Task: estimate the LAK on r2SCAN geometries result for a Zn atom (bonded to 4 O at 1.89 to 2.14 Å) in a-InGaZnO₄ (pristine, quenched model 6) (remark: such values missed their lab check; a learned potential made the glass).
Answer: QCC C_Q for Zn-67 20.7 MHz